When the YCl2(C2H4)⁺ + Cl + 2e⁻ channel in electron ionization of gaseous YCl3(C2H4) is calculated with PBE0-D3(BJ)//ωB97X-D3(BJ) (remark: not checked against measurements), the thermochemical threshold Eth(0 K) is 11.31 eV.
When the gas-phase dissociative electron attachment e⁻ + PH2Cl → PHCl + H⁻ is calculated with r2SCAN-D4//ωB97X-D3(BJ) (remark: not checked against measurements), the thermochemical threshold Eth(0 K) is 2.43 eV.
When electron-impact ion-pair formation from gas-phase Ni(C2H4)(CO)2 producing Ni(C2H4)(CO)⁻ and CO⁺ is calculated with r2SCAN-D4//ωB97X-D3(BJ) (remark: not checked against measurements; the double hybrid and the other functionals disagree), the thermochemical threshold Eth(0 K) is 15.17 eV.
We ran r2SCAN-D4//ωB97X-D3(BJ) on the gas-phase dissociative electron attachment e⁻ + Te(SiMe3) → Te + SiMe3⁻ (remark: not checked against measurements) and found that its thermochemical threshold Eth(0 K) is 2.16 eV.
We ran r2SCAN-D4//ωB97X-D3(BJ) on dissociative electron ionisation of isolated FSO3H (products: SO2F, OH⁺, 2 e⁻) (parent molecule: fluorosulfonic acid) (remark: not checked against measurements) and found that its thermochemical threshold Eth(0 K) is 16.65 eV.
We ran CCSD(T)//ωB97X-D3(BJ) on the gas-phase dissociative ionization e⁻ + 4-NCC6H4NH2 → C7H4N (SMILES N#Cc1cc[c]cc1) + NH2⁺ + 2 e⁻ (parent molecule: 4-aminobenzonitrile) and found that its thermochemical threshold Eth(0 K) is 15.62 eV.
When Br⁻ production by DEA to gas-phase GaH2Br with GaH2 as the neutral fragment is calculated with r2SCAN-D4//ωB97X-D3(BJ) (remark: not checked against measurements), the thermochemical threshold Eth(0 K) is 0.65 eV.
When the Sn(OH)3 + F⁺ + 2e⁻ channel in the electron ionization of gas-phase SnF(OH)3 is calculated with B2GP-PLYP-D3(BJ)//ωB97X-D3(BJ) (remark: not checked against measurements), the thermochemical threshold Eth(0 K) is 22.14 eV.
When fragmentation of a free IrF molecule into Ir⁺ + F⁻ by inelastic electron scattering is calculated with B2GP-PLYP-D3(BJ)//ωB97X-D3(BJ) (remark: not checked against measurements; includes a large, rough spin-orbit shift; a ground state's spin is unsure), the thermochemical threshold Eth(0 K) is 9.45 eV.
We ran B2GP-PLYP-D3(BJ)//ωB97X-D3(BJ) on the negative-ion formation pathway Mn(O2CH) + e⁻ → O2CH⁻ + Mn in the gas phase (remark: not checked against measurements) and found that its thermochemical threshold Eth(0 K) is 0.26 eV.
When gas-phase AlCl⁺ production via e⁻ + Al(SiH3)Cl → AlCl⁺ + SiH3 + 2e⁻ is calculated with r2SCAN-D4//ωB97X-D3(BJ) (remark: not checked against measurements), the thermochemical threshold Eth(0 K) is 10.17 eV.
When I⁻ production by DEA to gas-phase RuOI2 with RuOI as the neutral fragment is calculated with B2GP-PLYP-D3(BJ)//ωB97X-D3(BJ) (remark: not checked against measurements; a ground state's spin is unsure), the thermochemical threshold Eth(0 K) is -0.08 eV.
When the gas-phase dissociative electron attachment e⁻ + 1,3-C4F6 → CF2CFCCF2 + F⁻ (parent molecule: hexafluoro-1,3-butadiene) is calculated with B2GP-PLYP-D3(BJ)//ωB97X-D3(BJ) (remark: not checked against measurements), the thermochemical threshold Eth(0 K) is 1.22 eV.
We ran r2SCAN-D4//ωB97X-D3(BJ) on the electron-impact fragmentation of SnH2Cl2 gas into the cation SnH2Cl⁺ and the atomic anion Cl⁻ (remark: not checked against measurements) and found that its thermochemical threshold Eth(0 K) is 8.21 eV.
We ran CCSD(T)//ωB97X-D3(BJ) on the gas-phase dissociative ionization e⁻ + GeFBr2 → GeBr2 + F⁺ + 2 e⁻ (remark: not checked against measurements) and found that its thermochemical threshold Eth(0 K) is 20.59 eV.
When the gas-phase dissociative electron attachment e⁻ + TaEtCl4 → TaEtCl3 + Cl⁻ is calculated with B2GP-PLYP-D3(BJ)//ωB97X-D3(BJ) (remark: not checked against measurements), the thermochemical threshold Eth(0 K) is 0.45 eV.
When the gas-phase ion-pair formation e⁻ + WHF4 → WHF3⁺ + F⁻ + e⁻ is calculated with PBE0-D3(BJ)//ωB97X-D3(BJ) (remark: not checked against measurements), the thermochemical threshold Eth(0 K) is 10.21 eV.
We ran PBE0-D3(BJ)//ωB97X-D3(BJ) on the gas-phase dissociative ionization e⁻ + MoO2MeCl → Mo(O)MeCl⁺ + O + 2 e⁻ (remark: not checked against measurements) and found that its thermochemical threshold Eth(0 K) is 14.59 eV.
When the gas-phase dissociative electron attachment e⁻ + SbH2Et → SbHEt + H⁻ is calculated with B2GP-PLYP-D3(BJ)//ωB97X-D3(BJ) (remark: not checked against measurements), the thermochemical threshold Eth(0 K) is 2.22 eV.
When the gas-phase dissociative ionization e⁻ + BCl2(OiPr) → BCl2 + OiPr⁺ (rearranged) + 2 e⁻ is calculated with CCSD(T)//ωB97X-D3(BJ) (remark: not checked against measurements), the thermochemical threshold Eth(0 K) is 11.63 eV.
We ran CCSD(T)//ωB97X-D3(BJ) on the gas-phase dissociative ionization e⁻ + Sn(OMe)2 → Sn(OMe) + OCH3⁺ (rearranged) + 2 e⁻ (remark: not checked against measurements) and found that its thermochemical threshold Eth(0 K) is 10.76 eV.
When the gas-phase ion-pair formation e⁻ + CH3CHFCH3 → CH3CHF⁺ + CH3⁻ + e⁻ (parent molecule: 2-fluoropropane) is calculated with ωB97M-V//ωB97X-D3(BJ) (remark: not checked against measurements), the thermochemical threshold Eth(0 K) is 11.61 eV.
We ran B2GP-PLYP-D3(BJ)//ωB97X-D3(BJ) on the ReF2 + F⁺ + 2e⁻ channel in the electron ionization of gas-phase ReF3 (remark: not checked against measurements) and found that its thermochemical threshold Eth(0 K) is 22.07 eV.
When dissociative electron attachment to gas-phase GeCl2(NH2) yielding GeCl(NH2)⁻ + Cl is calculated with CCSD(T)//ωB97X-D3(BJ) (remark: not checked against measurements), the thermochemical threshold Eth(0 K) is 1.35 eV.
We ran CCSD(T)//ωB97X-D3(BJ) on F⁻ production by DEA to gas-phase AsF3 with AsF2 as the neutral fragment (remark: not checked against measurements) and found that its thermochemical threshold Eth(0 K) is 1.69 eV.
We ran B2GP-PLYP-D3(BJ)//ωB97X-D3(BJ) on the gas-phase dissociative ionization e⁻ + Te(SiMe3)F → Te(SiMe3) + F⁺ + 2 e⁻ (remark: not checked against measurements) and found that its thermochemical threshold Eth(0 K) is 20.73 eV.
We ran PBE0-D3(BJ)//ωB97X-D3(BJ) on the gas-phase dissociative ionization e⁻ + SiMe2(vinyl) → SiMe(vinyl) + CH3⁺ + 2 e⁻ (remark: not checked against measurements) and found that its thermochemical threshold Eth(0 K) is 12.77 eV.
When the SiOBr + F⁺ + 2e⁻ channel in the electron ionization of gas-phase SiOFBr is calculated with r2SCAN-D4//ωB97X-D3(BJ) (remark: not checked against measurements), the thermochemical threshold Eth(0 K) is 23.44 eV.
We ran r2SCAN-D4//ωB97X-D3(BJ) on the gas-phase dissociative ionization e⁻ + MnCpF → MnF + Cp⁺ + 2 e⁻ (remark: not checked against measurements) and found that its thermochemical threshold Eth(0 K) is 11.29 eV.
When the gas-phase dissociative ionization e⁻ + SiH2(PMe3) → SiH(PMe3) + H⁺ + 2 e⁻ is calculated with B2GP-PLYP-D3(BJ)//ωB97X-D3(BJ) (remark: not checked against measurements), the thermochemical threshold Eth(0 K) is 16.73 eV.
We ran CCSD(T)//ωB97X-D3(BJ) on the Si(CF3) + Cl⁺ + 2e⁻ channel in the electron ionization of gas-phase Si(CF3)Cl (remark: not checked against measurements) and found that its thermochemical threshold Eth(0 K) is 17.35 eV.
We ran PBE0-D3(BJ)//ωB97X-D3(BJ) on dissociative electron ionisation of isolated Si(CF3)F (products: SiF, CF3⁺, 2 e⁻) (remark: not checked against measurements) and found that its thermochemical threshold Eth(0 K) is 11.90 eV.